Computed values

r2SCAN+rVV10 gives an SnS-type monolayer of SnS (at -2% strain along the armchair axis with the other axis held, uniform polarization reversal at fixed lattice, at the transition state) (remark: not checked against measurements) a shortest tin–sulfur distance for 5-coordinate tin of 2.55 angstrom and a largest Sn-S separation within the 5-atom coordination shell of Sn of 3.16 angstrom.